First-principles data

r2SCAN molecular dynamics gives one impact of a neutral 6.8 eV Xe atom on bare Pt(111) (incident at 30° from the normal, on a line that passes 1.00 Å from Pt at the top and 1.90 Å from Pt at the top, slab at 0 K, depths below the host's highest atom, negative above it) (remark: one trajectory, not a mean) a kinetic energy of the projectile at t = 1.3 fs of 6.86 eV, a kinetic energy of the projectile at t = 24 fs of 6.91 eV, a kinetic energy of the projectile at t = 44.4 fs of 6.90 eV, a kinetic energy of the projectile at t = 64.9 fs of 6.60 eV, a kinetic energy of the projectile at t = 86.4 fs of 5.37 eV and a kinetic energy of the projectile at t = 107.2 fs of 1.99 eV.
r2SCAN molecular dynamics gives one impact of a neutral 25 eV He atom on bare W(100) surface (projectile launched perpendicular to the surface, aimed to miss top-layer tungsten by 0.42 Å and tungsten 1.5 Å deep by 1.76 Å, 0 K substrate, depths taken from the highest host atom, negative above it) (remark: one trajectory, not a mean) a kinetic energy of the projectile at t = 13 fs of 22.46 eV, a kinetic energy of the projectile at t = 15 fs of 23.14 eV, a kinetic energy of the projectile at t = 16.9 fs of 23.40 eV, a kinetic energy of the projectile at t = 20.8 fs of 23.50 eV and a kinetic energy of the projectile at t = 22.7 fs of 23.52 eV.
r2SCAN molecular dynamics predicts that one impact of a neutral 35 eV Ar atom on free sheet of graphene (0° off normal, aimed 0.1 Å from the center of the most open top-layer hollow, initial line of flight 1.32 and 1.36 Å from two top C atoms, T_sub = 0 K, depth w.r.t. the uppermost host atom (+ below, − above)) (remark: one trajectory, not a mean) has a kinetic energy of the projectile at t = 1 fs of 35.02 eV, a kinetic energy of the projectile at t = 6 fs of 34.55 eV, a kinetic energy of the projectile at t = 11.1 fs of 31.17 eV, a kinetic energy of the projectile at t = 16.8 fs of 18.79 eV, a kinetic energy of the projectile at t = 19.7 fs of 11.60 eV and a kinetic energy of the projectile at t = 31.8 fs of 0.08 eV.
r2SCAN molecular dynamics gives one impact of a neutral 5 eV H atom on monolayer of MoS2 (incident along the normal, aimed at a point 0.1 Å from the highest Mo atom, on a line that passes 1.77 Å from S at the top and 1.80 Å from S at the top, slab at 0 K, depths below the host's highest atom, negative above it) (remark: one trajectory, not a mean) a kinetic energy of the projectile at t = 12.3 fs of 3.97 eV, a kinetic energy of the projectile at t = 14.5 fs of 4.51 eV, a kinetic energy of the projectile at t = 16.6 fs of 4.71 eV, a kinetic energy of the projectile at t = 18.7 fs of 4.78 eV, a kinetic energy of the projectile at t = 20.8 fs of 4.76 eV and a kinetic energy of the projectile at t = 22.9 fs of 4.74 eV.
r2SCAN molecular dynamics predicts that one impact of a neutral 25 eV Cl atom on bare monoclinic HfO2(-111) (incident along the normal, on a line that passes 0.80 Å from O 1.2 Å below the top and 1.59 Å from Hf 1.2 Å below the top, slab at 0 K, depths below the host's highest atom, negative above it) (remark: one trajectory, not a mean) has a kinetic energy of the projectile at t = 31.2 fs of 7.26 eV, a kinetic energy of the projectile at t = 40.4 fs of 4.49 eV, a kinetic energy of the projectile at t = 90.2 fs of 0.80 eV, a kinetic energy of the projectile at t = 116.6 fs of 1.21 eV, a kinetic energy of the projectile at t = 140.2 fs of 1.22 eV and a kinetic energy of the projectile at t = 203.8 fs of 0.51 eV.
r2SCAN molecular dynamics predicts that one impact of a neutral 25 eV Ar atom on amorphous SiO2 with 1.4 free OH per nm² (incident along the normal, on a line that passes 1.52 Å from O 3.6 Å below the top and 1.12 Å from O 6.3 Å below the top, slab at 0 K, at the moment of the greatest force on the projectile) (remark: the total energy wasn't well conserved; one trajectory, not a mean; a learned potential made the glass) has an E_kin of the projectile of 1.88 eV.
r2SCAN molecular dynamics gives one impact of a neutral 25 eV Ar atom on initially bare Cu(111), after adding 9.1 Cl per nm² (incident along the normal, on a line that passes 0.30 Å from Cu 0.5 Å below the top and 1.30 Å from Cu 2.5 Å below the top, slab at 0 K, depths below the host's highest atom, negative above it) (remark: one trajectory, not a mean) a kinetic energy of the projectile at t = 1.2 fs of 25.06 eV, a kinetic energy of the projectile at t = 7.1 fs of 25.02 eV, a kinetic energy of the projectile at t = 13 fs of 24.85 eV, a kinetic energy of the projectile at t = 19 fs of 24.34 eV, a kinetic energy of the projectile at t = 25.1 fs of 19.99 eV and a kinetic energy of the projectile at t = 30.8 fs of 2.46 eV.
r2SCAN molecular dynamics gives one impact of a neutral 35 eV Ar atom on NH2- and NH-terminated a-Si3N4 (rearranged structure) (incident along the normal, aimed at a point 0.1 Å from the middle of the widest gap between the top atoms, on a line that passes 1.87 Å from H 2.1 Å below the top and 0.54 Å from N 3.1 Å below the top, slab at 0 K, depths below the host's highest atom, negative above it) (remark: the total energy wasn't well conserved; one trajectory, not a mean; a learned potential made the glass) a kinetic energy of the projectile at t = 1 fs of 35.04 eV, a kinetic energy of the projectile at t = 6 fs of 35.00 eV, a kinetic energy of the projectile at t = 11 fs of 34.32 eV, a kinetic energy of the projectile at t = 16.1 fs of 30.11 eV, a kinetic energy of the projectile at t = 22 fs of 17.44 eV and a kinetic energy of the projectile at t = 31.1 fs of 7.41 eV.